Compound, Symmetry, Method, Re(ε) at 633 nm, Dielectric loss factor ε″ at 633 nm wavelength
Al₃Rh₂V, "P4/mmm, No. 123", r²SCAN, 4.2, 21
Ge₂PtRh, "P2₁/m, No. 11", r²SCAN, 11, 21
La₂Si₄Ta₃, "P2₁/c, No. 14", r²SCAN, 4.5, 19
Al₅Cu₇Hf, "Imm2, No. 44", r²SCAN, -4.3, 21
Nb14WAu, Cmmm, r²SCAN, -9.3, 25
InIr₂Sc₃, "P4/mmm, No. 123", r²SCAN, -3.3, 17
Ca₃N₄, "C2/m, No. 12", r²SCAN, -2.6, 2.1
Sc3GaS2, Immm, r²SCAN, 1.0, 14
Ca₄Ga₂Ge₅, "P2/m, No. 10", r²SCAN, 3.7, 18
Ag₂Cs₂F₇Rb, "I4/mmm, No. 139", r²SCAN, -0.38, 0.46
B11 AgTi, -, r²SCAN, -5.9, 29
MoSiZr, "Pmmn, No. 59", r²SCAN, 4.9, 24
Ni3CuBe2, P4/mmm, r²SCAN, -10, 20
Lu₃Pd₅, "Cmcm, No. 63", r²SCAN, -1.7, 15
Ge₆Mn₆Ti, "P6/mmm, No. 191", r²SCAN, 4.4, 27
ordered IrIn₀.₅Al₀.₅, "P4/mmm, No. 123", r²SCAN, 0.43, 12
ScTe, "P-6m2, No. 187", r2SCAN+rVV10, 9.6, 7.2
Ni₁₂Sn₃Te, "P4/mmm, No. 123", r²SCAN, -12, 19
Tl3(SeH)4, P-1, r2SCAN+rVV10, 3.6, 2.3
In₂LaPt, "Cmcm, No. 63", r²SCAN, 1.8, 24
Ag₂GeHgSe₂Te₂, "Fmm2, No. 42", r2SCAN+rVV10, 7.5, 7.9
As₂SeZr, "P4mm, No. 99", r2SCAN+rVV10, -1.7, 13
Ca₃Pd₄Sb₄, "Immm, No. 71", r²SCAN, 4.3, 12
GaNi₄Si₃Y₂, "P-4m2, No. 115", r²SCAN, -1.7, 12